Calculated properties

Compound & Symmetry & System & Functional & Remark & Magnetization M [μB/atom] & expt. \\
\hline
La3Cu2Sn2 & Immm & (100) surface, 6.6 Å film & PBEsol & - & 0.05 & - \\
uranium molybdenum oxide UMo₂O₆ & C2/m, #12 & - & HSE06 & - & 0.22 & - \\
intermetallic ScFeAl₂ & P4/mmm, #123 & (110) surface plane, 4.1 Å film & r2SCAN+rVV10 & - & 0.52 & - \\
intermetallic Mn₅Ga₆ & Immm, #71 & (001) surface plane, 17.7 Å film & PBEsol & - & 1.17 & - \\
Ni5Al & Pmmn & (001) surface, 9.9 Å film & LDA & - & 0.23 & - \\
Cl₄GeMn & C2/m, #12 & - & LDA & - & 0.83 & - \\
intermetallic MnAgCuAl & F4̄3m, #216 & - & r²SCAN & - & 0.93 & - \\
manganese germanide Mn₅Ge₃ & Im3̄m, #229 & - & TM & - & 0.63 & Mn5Ge3 (Mn5Si3 type, P63/mcm): saturation moment per atom 1.56 μB \\
erbium manganese germanide ErMn₂Ge₂ & I4/mmm, #139 & - & HSEsol & - & 2.01 & - \\
DyIS & Pmmn, #59 & - & LDA & not the ground state & 1.67 & - \\
niobium chromium nitride Nb₄CrN₅ & I4/m, #87 & (110) surface plane, 9.7 Å film & r²SCAN & - & 0.31 & - \\
MnFeCu2Te4 & P-42m & - & AM05 & not the ground state & 0.68 & - \\
intermetallic TiCo₃ & R3̄m, #166 & (0001) surface plane, 12.3 Å film & r²SCAN & doubtful & 0.74 & - \\
B2 MgTb & - & (110) surface plane, 8.0 Å film & r²SCAN & - & 3.45 & - \\
intermetallic Co₃Cu₂ & R3̄m, #166 & (101̄1) surface plane, 8.5 Å film & r²SCAN & - & 1.10 & - \\
intermetallic CoNi₃ & R3̄m, #166 & (112̄0) surface plane, 7.3 Å film & PBEsol & - & 0.94 & - \\